| Formula | Space group | Case | Functional | ε_⊥ (normal to the (001) plane) [%] |
|---|---|---|---|---|
| rutile IrO2 | - | biaxial ε_∥ = +1.5%, (001) plane | DFT (PBEsol) | -1.000 |
| scandium indium aluminum nitride ScInAl2N4 | I-4 | biaxial ε_∥ = -1%, (001) plane | DFT (PBE) | 1.327 |
| intermetallic Pd2Co3 | R-3m | biaxial ε_∥ = +1.6%, (001) plane | DFT (PBEsol) | -1.018 |
| ThCr2Si2-type SrPd2Sb2 | I4/mmm | -0.75% biaxial strain in the (001) plane | DFT (PBEsol) | 0.818 |
| ReMn5Pt2 | P4/mmm | -3% biaxial strain in the (001) plane | DFT (PBE) | 2.375 |
| ordered Ta0.25Nb0.75Co2 | P-4m2 | biaxial ε_∥ = -3%, (001) plane | DFT-LDA | 3.169 |
| GaN5O14 | I-4 | biaxial ε_∥ = +1.5%, (001) plane | r²SCAN+D3(BJ) | -1.292 |
| HfNbC2 | P4/mmm | +3% biaxial strain in the (001) plane | DFT (PBEsol) | -1.038 |